Calculated properties

| crystal | symmetry | method | theoretical G0W0 band gap without excitonic effects [eV] |
|---|---|---|---|
| La3InO6 | Cmc21, orthorhombic | G0W0 from r2SCAN, before the exciton | 4.77 |
| C14H9N2Cl | P21, monoclinic | G0W0 from r2SCAN, before the exciton | 4.41 |
| RbGeBr3 | Pna21, orthorhombic | G0W0 from r2SCAN, before the exciton | 3.48 |
| MgBeSe2 | I-42d, tetragonal | G0W0 from r2SCAN, before the exciton | 4.54 |